First-principles data

Ba4HF3Cl4 in I-42m / PBE (remark: doubtful) / hole effective mass (harmonic mean over directions) 7.486 m₀
monoclinic YSc<sub>3</sub>HfZrO<sub>10</sub> in Cm / PBE / hole effective mass (harmonic mean over directions) 1.740 m₀ / enthalpy of mixing ΔH<sub>mix</sub> from the Amm2 end members Y<sub>4</sub>HfZrO<sub>10</sub> and Sc<sub>4</sub>HfZrO<sub>10</sub> 14.35 meV atom⁻¹
HfSSe in C2/m, sheet, 5 layers / r2SCAN+D3(BJ) / hole effective mass (harmonic mean over directions) 0.207 m₀
orthorhombic Al<sub>4</sub>Sb<sub>3</sub>Bi in Pmm2 / PBE+D3(BJ) / hole effective mass (harmonic mean over directions) 0.139 m₀ / Voigt–Reuss–Hill shear modulus 28.99 GPa / VRH Young's modulus 73.30 GPa / highest zone-center phonon frequency of the computed cell 338.7 1/cm / Poisson's ratio (Hill) 0.264 / polycrystalline P-wave velocity 4.367 km/s
half-Heusler HfPtGe in F-43m / PBEsol / hole effective mass (harmonic mean over directions) 0.324 m₀ / Voigt–Reuss–Hill shear modulus 65.98 GPa / VRH Young's modulus 174.6 GPa / c<sub>11</sub> 226.6 GPa / c<sub>12</sub> 133.3 GPa
monoclinic MgSn<sub>2</sub>Pb<sub>2</sub>Se<sub>3</sub>Te<sub>2</sub> in Cm / PBE / hole effective mass (harmonic mean over directions) 0.145 m₀
trigonal Zn<sub>6</sub>P<sub>3</sub>I<sub>2</sub>Br in P31m / r²SCAN (remark: doubtful) / hole effective mass (harmonic mean over directions) 0.285 m₀
orthorhombic Sc<sub>2</sub>Pb<sub>4</sub>NbBiO<sub>12</sub> in Pmm2 / r²SCAN / hole effective mass (harmonic mean over directions) 0.721 m₀
monoclinic WMoS<sub>2</sub>Se<sub>2</sub> in Cm / LDA / hole effective mass (harmonic mean over directions) 0.834 m₀
monoclinic MgZn<sub>3</sub>O<sub>4</sub> in Pm / PBEsol / hole effective mass (harmonic mean over directions) 0.624 m₀
rhombohedral GeBiSbTe4 in R3m, 2D form, 1L / rVV10 (remark: doubtful: the gap is so narrow that the bands may be inverted) / hole effective mass (harmonic mean over directions) 0.468 m₀
monoclinic AlIn<sub>5</sub>P<sub>3</sub>As<sub>3</sub> in Cm / PW91 (remark: doubtful: the gap is so narrow that the bands may be inverted) / hole effective mass (harmonic mean over directions) 0.063 m₀